Calculated properties

MgCd2Hg2S5 in Imm2 by HSE06 -> cell volume per atom 25.1 Å3/atom
Rb$_2$TlCl$_5$ in I4mm by PET-MAD-S 1.6 (machine-learned potential) -> cell volume per atom 33.9 Å3/atom
BaSrGe$_2$ in Pmc2$_1$ by r2SCAN+D3(BJ)-ATM -> cell volume per atom 30.3 Å3/atom
Ba2SrCa in R3m by PBEsol -> cell volume per atom 51.6 Å3/atom